{"formula": "Ga₂SbSe", "sg": "P4/mmm", "xc": "MACE-MPA-0 (machine-learned potential)", "second-order elastic constant C44 [GPa]": 21.77, "Poisson's ratio from the Hill-averaged bulk and shear moduli": 0.252, "longitudinal wave speed cL in a polycrystal [km s⁻¹]": 3.556, "speed of sound (shear waves, polycrystal) [km s⁻¹]": 2.046, "θD from the mean sound velocity [K]": 239.8}
{"formula": "In5AlP4As2", "sg": "P3m1", "case": "+2.4% biaxial strain in the (0001) plane", "xc": "r2SCAN meta-GGA", "min. optical phonon freq. at Γ (imag. as negative) [cm⁻¹]": 33.81}
{"formula": "Li3CeBi2", "sg": "P-3m1", "case": "-1.5% biaxial strain in the (10-10) plane", "xc": "DFT (PBEsol)", "remark": "without LO-TO splitting", "ω_max(Γ) [cm⁻¹]": 378}
{"formula": "Na4ZnAs2", "sg": "R-3m", "xc": "WC", "formation enthalpy [eV/atom]": -0.39}